## Sr2RuSnO6 [P4/mmm]
SevenNet-l3i5 (machine-learned potential) results
remark: without LO-TO splitting
top zone-centre optical mode: 722 cm^-1

## IrTi2TaO8 [Pmmm]
PBEsol results
density of states within about 0.4 eV of the Fermi energy: 0.325 states/eV per atom

## Cu2CdMgO4 [Pm], +2.4% [010]/[100] shear strain
PBEsol results
remark: doubtful: the cell may not be fully relaxed
strain energy: 0.434 meV per atom

## ZrCe2O6 [P-3m1]
PBEsol results
length of lattice vector a: 3.757 angstrom
cell length c: 9.083 angstrom
crystal density: 6.991 g/cm³
average nearest-neighbour interatomic distance: 2.242 angstrom

## hcp magnesium [P63/mmc], uniaxially strained by +2.25% along [11-20]
PBEsol results
mean transverse strain ε_trans: -1.081 %

## NaTl-type LiZn [Fd-3m]
PBEsol results
length of lattice vector a: 6.040 angstrom
crystal density: 4.360 g/cm³
average nearest-neighbour interatomic distance: 2.615 angstrom
lab value: a = 6.221 Å (NaTl type (B32))

## Ni2PdPtGe4 [Pm], uniaxially strained by -2% along [001]
vdW-DF-C09 results
density of states within about 0.2 eV of the Fermi energy: 0.292 states/eV per atom

## Sn2CuAgNi4 [R-3m]
PET-OMat-S (machine-learned potential) results
average volume per atom: 14.0 Å3/atom